{"compound": "As1 Ca1 Pt1", "space_group": "P-6m2", "system": "neutral As vacancy, 24-atom supercell, referenced to the pure elements", "method": "rMS-RPBEl", "remark": "doubtful: it includes the strain energy of another functional's geometry", "ΔE_f [eV]": 2.90}
{"compound": "c-boron phosphide", "system": "(110) face, t_film = 9.6 Å", "method": "r2SCAN+rVV10", "ionization potential (IP) [eV]": 5.80}
{"compound": "Al1 Ga7 Se4 Te4", "space_group": "P3m1", "system": "neutral Se-on-Ga antisite (site 6 of 7), 48-atom supercell", "method": "HSE06+D3(BJ)", "computed widest band gap in the vicinity of the Fermi level [eV]": 0.401, "computed electronic gap between occupied and empty levels [eV]": 0.401, "net spin magnetization integrated over the cell [μ_B]": 1, "maximum spin magnetic moment on a single atom [μ_B]": 0.179}
{"compound": "antiperovskite Co3CuN", "system": "C replacing N, site fraction 1/8", "method": "HSE12s", "net spin magnetization integrated over the cell [μ_B]": 47.07, "maximum spin magnetic moment on a single atom [μ_B]": 2.088}
{"compound": "In5 Rh1", "space_group": "Pmma", "system": "Ag replacing In (site 1 of 4), site fraction 1/20", "method": "hybrid DFT (HSE06)", "substitution energy [eV]": 0.32}
{"compound": "Ge3 La1 Pt1", "space_group": "I4mm", "system": "(100) face, t_film = 6.7 Å", "method": "DFT-PBEsol", "density of states within about 0.2 eV of the Fermi energy [states/eV per atom]": 0.520}
{"compound": "Ag3 Cu1 Ti4 Zr4", "space_group": "I4mm", "method": "EAM (force field)", "remark": "doubtful: it relaxed to a cell whose proportions differ from the given one's by over 8%", "K_0 [GPa]": 117}
{"compound": "GdS2 (gadolinium disulfide)", "space_group": "P21/c", "method": "DFT (r2SCAN)", "maximum spin magnetic moment on a single atom [μ_B]": 6.762}
{"compound": "Fe2 Ni1 Pt1", "space_group": "I-4m2", "system": "(100) face, t_film = 5.5 Å", "method": "hybrid DFT (HSE06)", "net spin moment [μB/atom]": 2.01}
{"compound": "Ga2 In1 La3 Pt3", "space_group": "Amm2", "method": "MACE-MPA-0 (machine-learned potential)", "Debye temperature derived from elastic moduli [K]": 219.8}
{"compound": "Cu3Au-type TiPt3", "method": "HSE12", "density of states within about 0.4 eV of the Fermi energy [states/eV per atom]": 0.274}
{"compound": "Ir2 Rh1", "space_group": "I4/mmm", "system": "(110) face, t_film = 9.5 Å", "method": "DFT (r2SCAN)", "WF [eV]": 5.44}